Q: What does ωB97M-V//ωB97X-D3(BJ) give for the breakup of the free negative ion SOCl⁻ into SCl and O⁻ fragments (remark: not checked against measurements; a ground state's spin is unsure)?
A: The 0 K dissociation energy is 5.11 eV.

Task: estimate the DD-RSH-CAM result for interstitial Pd (Pd_i) in hexagonal La2O3 (P-3m1).
Answer: d_min(Pd–O), q = +4 2.04 Å, d_min(Pd–O), q = +2 2.02 Å, d_min(Pd–O), q = +1 2.29 Å and d_min(Pd–O), q = 0 2.09 Å

Task: estimate the r2SCAN+rVV10 result for a free-standing (111) slab of nonpolar orthorhombic (Pbcn) HfO2 with 4 cation layers (pristine surface, indexed using lattice parameters 4.9, 5.7 and 5.2 Å) (remark: not checked against measurements; it may have no barrier to the lower form; only metastable).
Answer: surface excess stress parallel to the cell edge of length 7.15 Å (positive values indicate tension) 1.71 N/m, transverse surface stress (90° to the 7.15 Å cell axis, tensile > 0) 1.67 N/m and absolute in-plane shear surface stress parallel to the 7.15 Å cell edge 0.57 N/m

Q: What does r2SCAN (VASP) give for In_Ag at the (111) intrinsic stacking fault in cubic Ag (Fm-3m) (relative to the bulk site) (remark: not checked against measurements)?
A: The E_site at d = 1.2 Å from the fault center (hexagonal layer) is -0.020 eV, the E_seg (cubic stacking, 3.6 Å from the fault midplane) is -0.003 eV, the E_seg (cubic stacking, 5.9 Å from the fault midplane) is 0.002 eV and the E_seg (cubic stacking, 10.7 Å from the fault midplane) is 0.000 eV.

Task: estimate the r2SCAN + Landauer transport result for the P-decorated (10-12)[1-210] symmetric tilt grain boundary in hcp Ru (taking the place of ruthenium atoms, 1.46 solute atoms per square nanometre) (remark: this method missed its lab check on pure metals' clean boundaries; may not be converged).
Answer: solute-induced increase in specific grain boundary resistance 0.003 fΩ m², area-specific resistance 0.547 fΩ m², mean electron reflectance 48.8 % and areal Landauer conductance 0.8919 ×10¹⁵ S/m²

Q: What does ωB97M-V/SMD//B3LYP-D4 give for aqueous-phase Si–N bond breaking by HCl in silicon nitride modeled by the Si(NH2)2F-NHSiH3 cluster (3 additional explicit water molecules, 1 M preassociated etchant, associative pathway) (remark: this method missed its lab check; probably overstates the barrier, as another protonated group would leave first; ωB97M-V's Si-N barriers are far below those from measured etch rates)?
A: The Gibbs free energy of activation ΔG‡ at 25 °C for the greatest climb from the reactants or any previously reached minimum (whether or not on the path) is 115.0 kJ/mol and the log10 of the Eyring rate constant per bond (s⁻¹) at 25 °C and 1 M preassociated etchant is -7.3.

Q: What does harmonic transition-state theory on RPBE//rev-vdW-DF2 give for the reaction SiH4* + Cl* → SiH3* + HCl* on Si-terminated NbSi2(10-12) (remark: only an estimate, as no saddle converged)?
A: The base-10 logarithm of the per-site forward rate constant in s⁻¹ at 200 °C and unit coverages is 0.7, the base-10 logarithm of the per-site forward rate constant in s⁻¹ at 300 °C and unit coverages is 3.0, the base-10 logarithm of the per-site forward rate constant in s⁻¹ at 400 °C and unit coverages is 4.7 and the log10 of the site-normalized backward rate constant in s⁻¹ at unit coverages, 300 °C is 8.6.

Q: What does r2SCAN on r2SCAN+rVV10 geometries give for an O atom (in CO2; bonded to C, and to 2 Zn of the surface) of reacted CO2 (turned into CHO3 (with OH from the slab, on In and Zn)) on amorphous InGaZnO4 bearing 6.9 OH groups per square nanometer (θ = 0.86 nm⁻²) (remark: one small patch, and a learned potential made the glass; the surface is metastable, as it has a lower form; other products may be lower)?
A: The ground-state q_Bader(O) is -1.27 e, the Q_Bader of O (final state, incl. core-hole charge) is -0.74 e and the change in adsorbate Bader electron population from the ground state to the core-hole state (overestimates electron transfer) is 0.37.

Task: estimate the HSE06 (relaxed in HSE06) result for oxygen vacancy in 2:1:2 amorphous In-Ga-Zn oxide (In:Ga:Zn cation ratio) (Δμ = 0 relative to ½O2, E_F = CBM, sample 4 with 161 atoms) (remark: a learned potential made the glass; not checked against measurements; corrected for the glass's own relaxation).
Answer: formation energy of the energetically most favourable site, charge +2 1.78 eV

Task: estimate the LDA + Landauer transport result for Mn solute at the fcc Ir Σ7 (321)[-111] STGB (taking the place of iridium atoms, 1.21 solute atoms per square nanometre) (remark: the same calculation in r2SCAN missed its lab check on pure metals' clean boundaries; what a magnetic solute adds depends strongly on the functional; may not be converged).
Answer: specific resistance of the spin-up channel 1.47 fΩ m² and spin-down resistance-area product 1.50 fΩ m²

Q: What does B3LYP-D4/C-PCM with no outer waters give for aqueous [Ca(C2H6O7P2)(H2O)5] (capped trigonal prismatic, singlet, ligand bound by 2 phosphoryl O, protonated at alcohol O and phosphoryl O ×2; ligand, in any protonation state: 1-hydroxyethane-1,1-diphosphonate)?
A: The length of the O–H bond to the most positive H atom is 0.973 Å, the ZPE is 598.3 kJ/mol and the Ca coordination number is 7.

Q: What does ωB97M-V//r2SCAN+rVV10 give for the reaction Zn(NMe3)* + NMe3(g) → Zn(NMe3)2* at a top Zn atom (originally bonded to 4 Cl) on (100) crystal face of the δ form of ZnCl2 (1.82 nm^2 surface supercell) (remark: not checked against measurements; a state may be metastable; includes a rearrangement of the surface)?
A: The reaction energy of the ligand's uptake is -0.44 eV.

Q: What does transition-state theory on rev-vdW-DF2//r2SCAN+rVV10 give for the reaction O-H* + HfCp(NMe2)3 → O-Hf(C5H5)(NMe2)2* + HNMe2 (HfCp(NMe2)3 = (cyclopentadienyl)tris(dimethylamido)hafnium) on OH- and NH-terminated β-Si3N4(0001) (6.0 OH/nm², 6.0 NH/nm²) (at a gas pressure of 10 Pa, in a 1.50 nm² simulation cell) (remark: this method missed its lab check on sticking probabilities; an upper limit; no saddle was found; the slab has a lower form)?
A: The log10 of the reactive sticking probability at 250 °C is 0.0.

Task: estimate the ωB97X-D3(BJ) result for gaseous InMe(OH2)⁻ (doublet, in loosely held pieces, anion of: aqua(methyl)indium).
Answer: Hirshfeld charge of the indium atom -0.43 e and Hirshfeld ρ_s(In) 0.88

Q: What does transition-state theory on rev-vdW-DF2//r2SCAN+rVV10 give for the reaction Ru(chd)(CO)3 → Ru(chd)(CO)2* + CO* (Ru(chd)(CO)3 = tricarbonyl(1,3-cyclohexadiene)ruthenium) at a full inhibitor layer of acetic acid (bound by AcOH → C2H3O2* + ½ H2; 5.6 per nm²), less one molecule per cell, on bare TiN(100) (1.78 nm² cell, gas at 10 Pa) (remark: not checked against measurements; from a constrained structure, not a true saddle; its electronic state is in doubt; with estimated vibrations)?
A: The log10 of the back-reaction rate constant in s⁻¹ at 250 °C is 6.9.

Q: What does B2GP-PLYP-D3(BJ)//ωB97X-D3(BJ) give for the gas-phase ion-pair formation e⁻ + GaMe2(CH2SiMe3) → GaMe(CH2SiMe3)⁺ + CH3⁻ + e⁻ (remark: not checked against measurements)?
A: The thermodynamic threshold (T = 0 K) is 8.80 eV.

Task: estimate the r2SCAN result for a Ga atom (bonded to 4 O; 3.06 Å from the defect) at an O vacancy holding two H (charge +2; as one H on metal and a hydroxyl; the missing O was bonded to 2 Ga and 1 Zn; nearest metals Ga at 1.7 Å, Zn at 1.9 Å, Ga at 2.5 Å, Ga at 3.1 Å and In at 3.5 Å) in amorphous In-Ga-Zn oxide (In:Ga:Zn = 1:3:2) (remark: not checked against measurements; a learned potential made the glass; without the cell's charged background, about 0.2 eV higher per unit of positive charge; with the core hole its sign may differ).
Answer: Ga 1s binding energy shift in the initial-state approximation, relative to the Ga mean in the pristine film -0.21 eV and initial-state Ga 1s core-level binding energy shift relative to the same atom in the defect-free structure -0.12 eV

Task: estimate the LAK on r2SCAN geometries result for ZnO (P63mc) with Zr on 2.78% of the Zn sites (1.2×10²¹ cm⁻³) (periodic array of neutral dopants, at the undoped r2SCAN lattice, no spin-orbit coupling) (remark: not checked against measurements).
Answer: E_F − E_C 1.599 eV

Task: estimate the PBEsol on HSE06 geometries result for a substitutional Zn dopant complexed with a substitutional Sb dopant (Zn_Si–Sb_Si) in Si (charge 0, spin 1/2, about Cs symmetry, nucleus: Si with 4 Si at 2.36 to 2.37 Å, 2.36 Å from the atom with the most spin, mean of 2 alike) (remark: probably depends on the cell's size).
Answer: spin-up minus spin-down electron count in the atom's Voronoi cell 0.029 electrons

Task: estimate the HSE06 on r2SCAN geometries result for substitutional Ga on the In site at the (10-10) IDB* in hexagonal InN (P63mc) (q = 0) (remark: not checked against measurements).
Answer: ΔE_seg (site adjacent to the fault plane, nearest position, negative = segregation favored) -0.044 eV and E_seg at the most stable site near the fault, negative for binding -0.075 eV

Task: estimate the PBEsol result for the wurtzite polymorph of ZnO missing 2.08% of its lattice oxygen with the resulting vacancies uncompensated (σ = 0, Zn48O47 supercell) (remark: not checked against measurements).
Answer: kt2 (electromechanical coupling) 6.5 %

Q: What does r2SCAN give for an excess chlorine atom in a-Ti37Al27C36 (in one cell, at the most stable site, with nearby atoms Ti 2.41, Al 2.43, Ti 2.56, Ti 2.67, Ti 3.06 Å away) (remark: a learned potential made the glass)?
A: The QTAIM charge on Cl is -0.96 e, the approximate partial molar volume of chlorine (per atom) is 12.5 Å^3 and the max. host atom displacement (Al moves most) is 1.46 Å.

Task: estimate the RPBE ΔSCF on r2SCAN+rVV10 geometries result for a C atom (in CHO2; bonded to H and 2 O) of reacted HCOOH (split into CHO2 (on Ta) and H (on N)) on bare cubic TaN(100), distorted (coverage 0.65 per nm²) (remark: its lab check passed, but had no case like this; the thin slab distorts; the surface is metastable, as it has a lower form; the slab is probably too thin, so it may be 0.4 eV off; other products may be lower).
Answer: BE(C 1s) relative to the Fermi edge with single-line experimental calibration 287.33 eV

Q: What does HSE06 on r2SCAN geometries give for an O atom (bonded to 1 In and 3 Zn; 3.99 Å from the defect) at interstitial H (charge -1; as H on metal; nearest metals Zn at 1.7 Å, Zn at 1.7 Å, In at 2.6 Å, Zn at 2.8 Å and Zn at 3.0 Å) in amorphous In-Zn oxide (In:Zn = 1:3) (remark: such values missed their lab check; a learned potential made the glass; usually not the lowest form at this charge; includes a lasting rearrangement of the glass)?
A: The oxygen-17 quadrupolar coupling C_Q is -1.39 MHz.